DFT results

crystal & space group & experiment & functional & remark & result \\
\hline
Ge₂SeS & No. 8 & - & LDA & doubtful: it includes the strain energy of another functional's geometry & ΔE_mix vs. R3̄m GeSe and R3̄m GeS 1.246 meV per atom \\
CuAlSe2 & P42/m & CuAlSe2 (I-42d): band gap = 2.67 eV (direct) & r2SCAN & - & computed Eg 2.74 eV \\